Calculated properties

- TaRh2Ir8 (space group C2/m, monoclinic): r2SCAN meta-GGA states at the Fermi level 0.89 per eV per atom